1. ordered Hg$_{0.8}$Zn$_{0.2}$Te (11-20) surface (R3m, No. 160), 4.5 Å thin film: DFT (r2SCAN) ionization potential 5.30 eV
2. omega-Zr (P6/mmm), (0001) surface, 14.5 Å film: rVV10 near-Fermi-level density of states (DOS, window half-width ≈ 0.2 eV) 1.245 states/eV per atom
3. beta-tin elemental silicon (001) surface (I4$_1$/amd, No. 141), 4.6 Å thin film: DFT-PBEsol E$_{vac}$ − E$_F$ 3.97 eV; vs lab value: Si (Fd-3m): work function = 4.85 eV (single crystal, (001) face, 2x1 reconstructed clean surface)
4. cobalt nickel silicide CoNiSi$_2$ (P4/mmm, No. 123), (110) surface, 9.8 Å thin film: DFT-PBE E$_{vac}$ − E$_F$ 4.74 eV
5. Ag2CuSn (P21/m), (010) surface, 6.8 Å film: PET-MAD-S 1.6 (machine-learned potential) γ$_{surf}$ 0.82 J/m²
6. Hf$_2$CSn MAX phase (P6$_3$/mmc, No. 194), Hf-site Y, 25% Y-doped: DFT-PBE near-Fermi-level density of states (DOS, window half-width ≈ 0.4 eV) 0.336 states/eV per atom
7. BiSb3S3Te3, neutral S-on-Te antisite (site 1 of 3) in a sheet, 20-atom cell: LAK (remark: doubtful) ionization potential 5.78 eV
8. tantalum tin selenide TaSnSe$_4$ (P-3m1, No. 164): rev-vdW-DF2 near-Fermi-level density of states (DOS, window half-width ≈ 0.4 eV) 0.351 states/eV per atom